Calculated properties

* N dangling bond + H, backed by two Si, near the interface of Si3N4 on polar Al0.25Ga0.75N faces, 2.8 Å into the amorphous Si3N4 from interface 1, the metal face, (0001), of Al0.25Ga0.75N against Si3N4: r2SCAN (remark: one site in one model; one charge is only metastable; the glass itself may hold the carrier; a lower structure may be missing; the carrier is trapped on other atoms nearby; the same calculation in HSE06 missed its lab check) transition level above valence band of Al0.25Ga0.75N (+1/0) 0.41 eV
* missing Al atom near the interface of an Al2O3 film on Al0.25Ga0.75N(0001), 3.4 Å into the Al0.25Ga0.75N from interface 1, the Ga face, (0001), of Al0.25Ga0.75N against Al2O3, at a site bonded to 4 N: HSE06 (remark: one site in one model; a metastable level; the defect moves or rebonds away from this site; a broken-symmetry spin state; this method missed its lab check) transition level above valence band of Al0.25Ga0.75N (+2/+1) 0.74 eV, transition level below conduction band of Al0.25Ga0.75N (+2/+1) 2.98 eV, transition level above valence band of amorphous Al2O3 (+2/+1) 0.95 eV, transition level below conduction band of amorphous Al2O3 (+2/+1) 4.49 eV
* interstitial H near the SiO2/Al0.25Ga0.75N interfaces on both polar faces, 1.5 Å into the amorphous SiO2 from interface 1, the metal face, (0001), of Al0.25Ga0.75N against SiO2, bonded to 1 N at charge +1, bonded to 1 Al at charge -1: HSE06 (remark: one site in one model; a metastable level; the H stays a proton, with its electrons on the stack's own atoms; its depth differs with its charge; this method missed its lab check) transition level above valence band of Al0.25Ga0.75N (+1/0) 3.46 eV, transition level below conduction band of Al0.25Ga0.75N (+1/0) 0.25 eV, transition level above valence band of amorphous SiO2 (+1/0) 4.46 eV, transition level below conduction band of amorphous SiO2 (+1/0) 3.01 eV